Al1 Cu3 (Pm-3n, cubic) by r²SCAN -> average Bader charge of Cu -0.53 e, average Bader charge of Al 1.60 e
C6H18I2N2 (P21/c) by r2SCAN+rVV10 shifted to the HSE06 gap -> direct-transition absorption onset at α = 1 × 10⁴ cm⁻¹ 5.58 eV, calculated excess of the optical onset over the energy gap 0.06 eV, direct-transition absorption onset at α = 10 × 10⁴ cm⁻¹ 5.79 eV, α_direct at λ = 589 nm 0.00 per μm, theoretical maximum power conversion efficiency of a 0.5 μm thick solar cell from direct absorption 0.0 %
Ag5 In2 Sn1 (I4/mmm, tetragonal) by r²SCAN -> ΔH_f 0.05 eV per atom
Bi10 Mo3 O24 (C2, monoclinic) by r2SCAN + spin-orbit coupling -> energy separation of the spin-split valence bands 11 meV, spin-orbit-induced spin splitting in the conduction band 86 meV, SOC-induced spin-splitting parameter α (conduction band) 0.35 eV Å
Ca1 Co1 Na2 O4 (I-4, tetragonal) by r2SCAN+U -> abs(C_Q) for Co 52.4 MHz, frequency of the uppermost Co NQR line 11.2 MHz, O-site V_zz 8.14 ×10²¹ V/m², η of the EFG at O 0.64, abs(C_Q) for O 5.04 MHz, frequency of the uppermost O NQR line 1.42 MHz
CrAmO6 (C2) by r2SCAN+rVV10 -> J_s 0.32 T
Ga7 Pt4 Sr3 (C2/m, monoclinic) by r²SCAN -> ρλ figure of merit along the worst transport axis 39.4 ×10⁻¹⁶ Ω m²
Ga1 Na1 Se4 Si1 (Cmcm, orthorhombic) by r2SCAN+rVV10 -> shortest Si–Se bond length 2.28 angstrom, shortest Ga–Se bond length 2.41 angstrom, shortest Na–Se bond length 2.93 angstrom